Computed values

formula & symmetry & case & functional & remark & computed bandgap energy [eV] \\
\hline
NbAlBaO$_{5}$ & C2/c, monoclinic & - & r2SCAN & - & 3.46 \\
Zn$_{2}$AuMg(100) surface & I4/mmm, tetragonal & film 8.1 angstroms in thickness & HSE06 & - & 0.00 \\
AgBa$_{4}$As & P2/m, monoclinic & - & HSE06 & - & 0.00 \\
TiHf$_{2}$Se$_{6}$ & P$\bar{3}$1m, trigonal & two-dimensional (2D) nanosheet, N = 4 layers & rVV10 & doubtful: the gap is so narrow that the bands may be crossed or inverted & 0.09 \\
NbRhO$_{4}$ & P2/c, monoclinic & - & r2SCAN & - & 0.76 \\
NbTa$_{2}$(100) surface & I4/mmm, tetragonal & film 6.6 angstroms in thickness & HISS+SOC & - & 0.00 \\
AlB$_{2}$PAs$_{2}$(100) surface & Imm2, orthorhombic & film 7.0 angstroms in thickness & HSE06 & - & 1.32 \\
SnCo$_{2}$Zr$_{2}$ & - & slab cut parallel to the (100) plane, approximately 11 Å thick, indexed in the unit cell of the ordered structure & HSE06 & - & 0.00 \\
Co$_{4}$FeZr & F$\bar{4}$3m, cubic & - & r2SCAN & - & 0.00 \\
TiZnBi & I4/mmm & (100) surface, 12.5 Å film & HSE06 & - & 0.00 \\
Bi$_{2}$SSe$_{2}$ & Pnma, orthorhombic & - & MS0 & - & 1.27 \\
NiLaSrO$_{4}$ & I4mm, tetragonal & - & HSE12 & - & 0.00 \\
Hf$_{5}$CN$_{4}$(100) surface & C2/m, monoclinic & film 18.5 angstroms in thickness & r2SCAN & - & 0.00 \\
Sn$_{4}$Cu & Ccce, orthorhombic & - & LDA (VWN) & - & 0.00 \\
Sr2As & I4/mmm & (100) surface, 4.8 Å film & r²SCAN+D4 & - & 0.00 \\
CuBaSi(100) surface & P4/nmm, tetragonal & film 8.3 angstroms in thickness & rev-vdW-DF2 & - & 0.00 \\
Sr2SnSb2 & P4/mbm & (100) surface, 16.4 Å film & HSEsol+SOC & - & 0.00 \\
Ho$_{2}$CF$_{2}$ & - & slab cut parallel to the (11$\bar{2}$0) plane, thickness ≈ 7 Å, Y substituted for the outermost Ho & HSE06 & - & 1.75 \\
Au8Ag3 & C2/m & (100) surface, 8.8 Å film & r2SCAN & - & 0.00 \\
TaLuO$_{4}$(110) surface & C2/m, monoclinic & film 11.3 angstroms in thickness & HSEsol+SOC & - & 5.65 \\
ZnZr$_{3}$O(110) surface & Cmcm, orthorhombic & film 9.7 angstroms in thickness & HSE06 & - & 0.00 \\
Al$_{4}$NiSc$_{2}$Si$_{2}$ & - & slab cut parallel to the (001) plane, ≈9-Å-thick layer with the outermost Sc substituted by Hf, indices in the ordered crystal's lattice basis & LDA & - & 0.00 \\
SnGe$_{2}$Se$_{2}$Te(010) surface & Cmc2$_{1}$, orthorhombic & film 9.1 angstroms in thickness & HSE06 & - & 1.10 \\
Th$_{2}$N$_{2}$Se(11$\bar{2}$0) surface & P$\bar{3}$m1, trigonal & film 4.0 angstroms in thickness & r2SCAN & - & 1.78 \\